transition-state theory on r2SCAN+rVV10 predicts that the reaction [C6H5N]H* + Hf(OtBu)4 → [C6H5N]Hf(OtBu)3* + tBuOH (Hf(OtBu)4 = tetrakis(tert-butoxo)hafnium) at a full inhibitor layer of aniline (bound by aniline → C6H6N* + ½ H2; 1.9 per nm²) on bare Ru(0001) surface (1.57 nm² periodic slab, gas held at 10 Pa) (remark: not checked against measurements; with estimated vibrations) has a Arrhenius activation energy of the reaction from the adsorbed state (250 °C) of 0.69 eV, a log10 of the prefactor of the reaction from the adsorbed state in s⁻¹ (250 °C) of 13.1, a log10 of the rate constant of the reaction from the adsorbed state in s⁻¹ (250 °C) of 6.4, a log10 of the reverse rate constant in s⁻¹ (250 °C) of 7.9, a Arrhenius activation energy of desorption of the gaseous product (250 °C) of 0.89 eV and a log10 of the prefactor of desorption of the gaseous product in s⁻¹ (250 °C) of 14.4. DD-r2SCAN gives In incorporated on the Sn sublattice paired with a H interstitial defect (In_Sn–Hᵢ) in tetragonal rutile SnO₂ (ground-state structure at each charge state q) (remark: not checked against measurements) a transition level above valence band (+1/0) of 0.88 eV, a pressure coefficient of the transition level's height above the valence band (+1/0) of -7 meV/GPa and a pressure coefficient of the transition level's depth below the conduction band (+1/0) of 61 meV/GPa. rev-vdW-DF2//r2SCAN+rVV10 gives the reaction SiH4(g) → SiH3* + H* (dissociative adsorption) at neighbouring atoms of two dimers in one row (bare Si and bare Si) on otherwise H-covered Si(001)-2×1 (2.36 nm² cell) (remark: not checked against measurements) an adsorption energy before reaction (negative if bound) of -0.29 eV and a reaction energy (from the separated reactants to the product) of -2.46 eV. hybrid DFT (HSE06) gives a vacancy of Si next to interstitial H in 3C-SiC [F-43m] (3C polytype, charge 0, spin 3/2, about C3v symmetry, nucleus: H with 1 C at 1.10 Å, part of the defect, 2.54 Å from the atom with the most spin) (remark: a state with opposed spins is lower; not HSE06's ground state) an isotropic ¹H hyperfine coupling a of 4.04 MHz, an axial ¹H hyperfine coupling b (A∥ = a + 2b) of 2.75 MHz, a net spin on the atom (in its Voronoi cell) of 0.097 electrons, a net s spin on the atom (in its PAW sphere) of 0.003 electrons and a net p spin on the atom (in its PAW sphere) of 0.004 electrons. rev-vdW-DF2 predicts that the surface reaction SiHF_ads → SiH_ads + F_ads on single-crystal Rh(211) (remark: this method missed its lab check) has an activation barrier from the adsorbed reactant of 1.14 eV. scalar-relativistic ωB97M-V predicts that the isolated neutral Sc–As diatomic system (lowest potential curve found, separated-atom asymptote set to zero) (remark: not checked against measurements) has an interaction energy (0.6 Å apart) of 678.0 eV, an interaction energy (0.7 Å apart) of 410.2 eV, an interaction energy (0.8 Å apart) of 262.7 eV, an interaction energy (0.9 Å apart) of 171.1 eV, an interaction energy (1 Å apart) of 111.2 eV and an interaction energy (1.1 Å apart) of 72.23 eV. PBEsol ΔSCF on r2SCAN+rVV10 geometries predicts that a surface W atom (bonded to 10 W, and to Cl and Al of the adsorbate; 0.1 Å above the adsorbate-free surface's top heavy atom) beside reacted AlMe2Cl (split into C2H6Al (on W) and Cl (on W)) on bare W(110) (coverage 0.88 per nm²) (remark: its lab check passed, but had no case like this; other products may be lower) has a core-level W 4f7/2 binding energy (from the Fermi level, calibrated to one measured line) of 31.27 eV and a core-level W 4f7/2 binding-energy shift (relative to the substrate's own line) of -0.12 eV. HSE06 on r2SCAN geometries predicts that a Ga atom (bonded to 4 O; 3.40 Å from the defect) at interstitial H (charge -1; as H on metal; nearest metals Ga at 1.7 Å, Zn at 1.7 Å, Ga at 3.0 Å, In at 3.3 Å and Ga at 3.4 Å) in amorphous form of InGaZnO₄ (remark: such values missed their lab check; a learned potential made the glass; the structure isn't a minimum in HSE06; usually not the lowest form at this charge; the sign means little, as η is near 1) has a quadrupole coupling C_Q of ⁷¹Ga of 17.7 MHz. PBEsol on rescaled r2SCAN geometries gives O trapped at a vacancy of Au in AuAl2 [Fm-3m] (O next to 3 Al, including the vacancy's formation, O taken from H2O with release of H2, removed Au referred to the pure element) (remark: not checked against measurements) a solution energy (without zero-point energy) of 1.91 eV and a solution energy (with zero-point energy from r2SCAN) of 1.69 eV. DFT-LDA gives anatase-type TiO₂ with Sn occupying 5 of the Ti sites in 8 formula units (one SQS supercell relaxed to zero stress, P2 symmetry, parent anatase axes, a ≤ b, clamped single-domain response at 0 K) (remark: the same calculation in r2SCAN+rVV10 missed its lab check) a lowest principal static permittivity of 11.6, a middle principal static permittivity of 15.1 and a highest principal static permittivity of 16.7. RPBE//rev-vdW-DF2 predicts that Co(cyclo[CCHCHCHCH])(CO)2 adsorbed on Si-terminated CoSi2(111) precovered with 1.3 Co(Cp) per nm² (A = 1.49 nm²) (remark: the same calculation in rev-vdW-DF2 missed its lab check on clean surfaces) has a formation energy (against Co(s), CH4(g), H2O(g) and H2(g)) of 11.20 eV. r2SCAN on HSE06 geometries gives a vacant O site paired with a vacant Zr site (Va_O–Va_Zr) in baddeleyite (ZrO₂) (charge -3, spin 1/2, on the O site with 3 Zr at a mean 2.09 Å, about C1 symmetry, nucleus: O with 2 Zr at 1.94 to 1.95 Å, 3.66 Å from the atom with the most spin) a quadrupole coupling eQVzz/h of ¹⁷O of 1.35 MHz and a net spin on the atom (in its Voronoi cell) of 0.022 electrons.